Computed values

tetragonal Ti$_3$MnFe$_2$ (P4/mmm), at a pressure of 2 GPa by r2SCAN → change in volume -1.128 %
trigonal B$_2$NP (P3m1), at a pressure of 4 GPa by HSE06 → change in volume -1.655 %
GeSiC2 (P-4m2), at 8 GPa by r2SCAN → change in volume -3.494 %
GaAl2N3 (P63mc), at 16 GPa by r2SCAN → change in volume -6.526 %